First-principles data

- Cu2O(100) with 5.6 bridging OH per nm² (a model of copper's native oxide), reaction OH* + BuPO3H2 → O2P(OH)Bu* + H2O (BuPO3H2 = butylphosphonic acid), 1.43 nm² cell: r2SCAN+rVV10 (remark: this method missed its lab check on barriers) activation energy from the adsorbed state 0.50 eV, ΔE‡ relative to the separated reactants -1.17 eV